First-principles data

Li₅IrO₆ in C2/m by DFT (r2SCAN) → site moments (Ir) 0.79 μB
K2TiH2F8 in P21/c by DFT (r2SCAN) → hole mass (along a) 27 m_e
C12H17ClN4O in P-1 by hybrid DFT (HSE06) → calculated band gap 4.03 eV
CsAuF₄ in Immm by DFT (r2SCAN) → mean electron effective mass 3.80 electron masses
Ni2RhPt9 in P4/mmm by DFT (r2SCAN) → volume 14.5 Å³ per atom
BaSrO₂ in R-3m by DFT (r2SCAN) → hole mass (in the ab plane) 1.9 m_e, hole mass (along c) 1.9 m_e
Sc₆SiP₂Se₃ in C2/m by DFT (r2SCAN) → formation energy -1.68 eV per atom
Ca₂Rh₄GaSn₃ in P-4m2 by DFT (r2SCAN) → mean Bader basin volume (Ca) 14.4 Å³, mean Bader basin volume (Rh) 23.5 Å³, mean Bader basin volume (Ga) 16.9 Å³, mean Bader basin volume (Sn) 21.9 Å³
BaCaMgAs₂ in Cmc2₁ by r²SCAN+rVV10 → gap slope with pressure -57.0 meV/GPa, calculated gap slope with log volume 2.51 eV, calculated least direct gap slope with log volume 2.39 eV, hydrostatic bulk modulus 44.0 GPa
Y₈As₃PSe₄ in R-3m by DFT (r2SCAN) → mean Bader basin volume (Y) 15.8 Å³, mean Bader basin volume (As) 32.8 Å³, mean Bader basin volume (P) 31.2 Å³, mean Bader basin volume (Se) 32.6 Å³
YNi₄Zn in P-6m2 by DFT (r2SCAN) → volume 13.7 Å³ per atom
Sr₂Pd₄Zn₃In in P-4m2 by DFT (r2SCAN) → permittivity at 633 nm (ε1) -12, permittivity at 633 nm (ε2) 12